Sr2ZnAl2 [C2/m] / DFT-r2SCAN / nearest neighbours (Al–Al) 2.62 Å / nearest neighbours (Zn–Al) 2.67 Å / nearest neighbours (Sr–Al) 3.28 Å / nearest neighbours (Sr–Zn) 3.29 Å
Na2Cr2AsS6 [C2/m] / DFT-HSE06 / computed least direct gap 1.74 eV